Sn$_3$AgPt$_2$Th$_2$Tm in P3m1, temperature: 300, carriers: holes, doping: 19 by r²SCAN -> hole drift mobility along the second-best axis at T = 300 K from AMSET 837 cm²/Vs, relative contribution of polar optical phonons to hole scattering in the pure crystal at 300 K 79 %, hole POP scattering rate at 300 K (undoped crystal) 5.7 per ps, μ$_h$ (p = 10¹⁹ cm⁻³, 300 K, AMSET) 394 cm²/Vs, hole conductivity σ$_p$ from AMSET (10¹⁹ holes/cm³, 300 K) 631 S/cm, (S²σ)_max for hole doping along the highest-PF axis (AMSET, T = 300 K) 52.1 μW/(cm K²)
SiP (silicon phosphide) in P4$_2$/m, temperature: 300, carriers: holes, doping: 19 by r²SCAN -> hole drift mobility along the second-best axis at T = 300 K from AMSET 586 cm²/Vs, relative contribution of polar optical phonons to hole scattering in the pure crystal at 300 K 97 %, hole POP scattering rate at 300 K (undoped crystal) 9.9 per ps, μ$_h$ (p = 10¹⁹ cm⁻³, 300 K, AMSET) 170 cm²/Vs, hole conductivity σ$_p$ from AMSET (10¹⁹ holes/cm³, 300 K) 273 S/cm, (S²σ)_max for hole doping along the highest-PF axis (AMSET, T = 300 K) 19.8 μW/(cm K²)
BN in F-43m, temperature: 300, carriers: holes, doping: 19 by r²SCAN -> hole drift mobility along the second-best axis at T = 300 K from AMSET 423 cm²/Vs, relative contribution of polar optical phonons to hole scattering in the pure crystal at 300 K 11 %, hole POP scattering rate at 300 K (undoped crystal) 0.7 per ps, μ$_h$ (p = 10¹⁹ cm⁻³, 300 K, AMSET) 63 cm²/Vs, hole conductivity σ$_p$ from AMSET (10¹⁹ holes/cm³, 300 K) 100 S/cm, (S²σ)_max for hole doping along the highest-PF axis (AMSET, T = 300 K) 45.4 μW/(cm K²)
pseudobrookite-type TiSc$_2$O$_5$, temperature: 300, carriers: holes, doping: 19 by r²SCAN -> hole drift mobility along the second-best axis at T = 300 K from AMSET 14 cm²/Vs, relative contribution of polar optical phonons to hole scattering in the pure crystal at 300 K 97 %, hole POP scattering rate at 300 K (undoped crystal) 52.6 per ps, μ$_h$ (p = 10¹⁹ cm⁻³, 300 K, AMSET) 20 cm²/Vs, hole conductivity σ$_p$ from AMSET (10¹⁹ holes/cm³, 300 K) 33 S/cm, (S²σ)_max for hole doping along the highest-PF axis (AMSET, T = 300 K) 24.9 μW/(cm K²)